Simulation summary

Ca$_2$Rh$_5$AgB$_2$ (P4/mbm)
functional: r²SCAN
optical absorption per unit volume of a small spherical particle in water between 400 and 700 nm: 19 μm²/μm³
optical absorption per unit volume of a small spherical particle in water between 700 and 1350 nm: 5.5 μm²/μm³